DFT results

PBEsol predicts that RaB2PbO6 (R-3) has a calculated HOMO-LUMO gap of 1.927 eV.
PBEsol predicts that Si-site Al (site 3 of 9) in ordered Sn0.4375Si0.5625 (Cm) (substituted fraction x = 1/27) has an a-axis length of 7.234 Å, a unit-cell edge length b of 4.182 Å, a cell parameter along the c axis of 27.66 Å, an average distance from the dopant site to its 4 nearest neighbors of 2.567 Å and a ΔV_atom/V_atom of 0.350 %.